Computed values

Sc5NiAu4 intermetallic [P4/mmm, No. 123] by r²SCAN => plasma frequency 5.32 eV, r.m.s. Fermi speed 5.84 ×10⁵ m/s, figure of merit ρ0λ 10.5 ×10⁻¹⁶ Ω m², ħω_p,min 4.51 eV, maximum Drude plasma frequency 5.68 eV, product of bulk resistivity and mean free path (ρ0λ) along the optimal axis 9.14 ×10⁻¹⁶ Ω m²
C10H14CoN8O2 [P-1, No. 2] by r²SCAN+rVV10 => calculated band gap 1.63 eV